DFT results

La3Mg4Lu in P4/mmm, +2.25% (001) biaxial strain by PBEsol -> cell volume per atom 28.9 Å3/atom
Mg4BC in P-3m1, P-3m1 ordered phase, 100% dissimilar pairs by PBEsol -> cell volume per atom 14.7 Å3/atom